At the RPBE//rev-vdW-DF2 level, HI adsorbed on the Mo(110) surface precovered with 12.5 × 10^14 CO/cm² (1.12 nm² cell) (remark: the same calculation in rev-vdW-DF2 missed its lab check on clean surfaces; an adsorbed state may be short-lived; it binds differently on the clean surface) shows a ΔΔE_ads vs. clean surface (positive = weaker binding) of 0.38 eV.